Simulation summary

HSE06 run on MnAg2SnTe4 (I-42m, No. 121) finished: E_f = -0.35 eV/atom
BEEF-vdW run on Mg2LaZnP3 (P63/mmc, No. 194) finished: directional harmonic mean hole mass ⟨1/mh*⟩⁻¹ = 0.261 mₑ, modulus of rigidity (Hill average) = 35.45 GPa, Hill-averaged Young's modulus = 89.56 GPa, stiffness matrix element C11 = 128.3 GPa, stiffness matrix element C12 = 38.31 GPa
HSE06 run on PtNi2Cu3 (P-6m2, No. 187) finished: theoretical bandgap = 0.00 eV
GGA-PBEsol run on ordered Ga0.75Al0.25P0.5As0.5 (Fmm2, No. 42), +5.4% shear strain between [010] and [001] (remark: doubtful) finished: ε∞ (isotropic average) = 11.24, direction-averaged n(0) = 3.352
GGA-PBEsol run on Ba2LaFeO6 (Fm-3m) (remark: not the ground state; doubtful: two programs disagree under PBEsol) finished: lowest optical phonon frequency at Γ (imaginary shown as negative) = -26.75 1/cm
HSE12 run on Hf2TiN2 (R-3m, No. 166) finished: volume = 12.9 A^3/atom
HSE12s run on In2S (Cmcm, No. 63) finished: volume = 24.7 A^3/atom
GGA-PBEsol run on PtAg3 (Pm-3m, No. 221) finished: average DOS within approximately ±0.2 eV of the Fermi level = 0.343 states/eV per atom, average electron speed at the Fermi level = 8.386 10⁵ m/s
GGA-PBEsol run on BaPdZn2 (R-3m) finished: incompressibility = 54 GPa
HSE06 run on Ba2AuCu (R3m, No. 160), +2.4% uniaxial strain along [1-100], other dimensions held finished: average DOS within approximately ±0.2 eV of the Fermi level = 0.496 states/eV per atom, average electron speed at the Fermi level = 4.086 10⁵ m/s, total energy per atom referenced to zero strain = 3.004 meV atom⁻¹, uniaxial tensile stress (negative in compression) = 1.021 GPa
GGA-PBEsol run on ordered AuAlS0.5Se1.5 (C2, No. 5) finished: low-frequency dielectric constant = 12.5
mBEEF run on ordered HfIn0.5Al0.5 (I-4m2, No. 119) finished: volume = 19.9 A^3/atom
MN12-L run on FrNa2AsS4 (I-42m, No. 121), +2.25% biaxial strain in the (100) plane finished: theoretical bandgap = 2.48 eV
GGA-PBEsol run on SrAl2S4 (I422, No. 97) finished: modulus of rigidity (Hill average) = 25.15 GPa, Hill-averaged Young's modulus = 62.39 GPa, stiffness matrix element C11 = 61.81 GPa, stiffness matrix element C12 = 22.22 GPa, stiffness matrix element C13 = 20.05 GPa
r2SCAN+D3(BJ) run on 1T-SnSe2, +4.5% shear strain between [11-20] and [1-100] finished: lowest optical phonon frequency at Γ (imaginary shown as negative) = 120.5 1/cm
CHGNet 0.3.0 (machine-learned potential) run on Ti4Cr (I4/m, No. 87), +1.5% biaxial strain in the (001) plane (remark: without LO-TO splitting) finished: maximum zone-center phonon frequency (no LO-TO splitting) = 198 1/cm